First-principles data

Calculations on orthorhombic ScNbB2 (Amm2, orthorhombic) with LDA yield a ΔEf of -0.65 eV atom⁻¹.
Calculations on tetragonal ordered Hg0.5Zn0.5Se (P-4m2, tetragonal) (P = 4.5 GPa) with N12-SX yield a calculated direct band gap of 1.045 eV.
Calculations on Fr3HBrCl (C2/m) with HSE06 (remark: doubtful) yield a mh* (harmonic average over directions) of 6.650 m_e.
Calculations on trigonal Mg3Cu3S4Te2 (P3m1, trigonal) with PET-OMat-S (machine-learned potential) yield an atomic volume of 22.9 Å³/atom.
With PBEsol, we obtain for trigonal GaSi5 (P-3m1, trigonal) a lowest optical phonon frequency at Γ (imaginary shown as negative) of -50.89 1/cm.
With r2SCAN, we obtain for VZrTaO6 (P42nm) (remark: doubtful) a largest local spin magnetic moment μ_spin of 1.635 Bohr magnetons.
Calculations on orthorhombic Sr2CdP2 (Cmc2_1, orthorhombic) with PBEsol (remark: doubtful) yield a static dielectric constant ε0 of 16.5.
With HSE06, we obtain for orthorhombic BaZnO2 (Cmcm, orthorhombic) a calculated bandgap of 3.87 eV.
Calculations on monoclinic CaTlInCl4 (Cm, monoclinic) with optPBE-vdW yield a mh* (harmonic average over directions) of 1.522 m_e.
With PBEsol, we obtain for trigonal GeSi2 (P-3m1, trigonal) (biaxial ε∥ = +1.5%, (0001) plane) an atomic volume of 21.3 Å³/atom.
With r2SCAN+rVV10, we obtain for monoclinic SnSTe (C2/m, monoclinic) (biaxial ε∥ = -1.6%, (100) plane) (remark: without LO-TO splitting) a highest phonon wavenumber at q = 0 (without LO–TO splitting) of 296 1/cm.
With r2SCAN, we obtain for Rh2CuAl (Fm-3m) a mean density of states in a window of roughly ±0.2 eV centred on EF of 0.903 states/eV per atom and an average vF of 3.824 10⁵ m/s.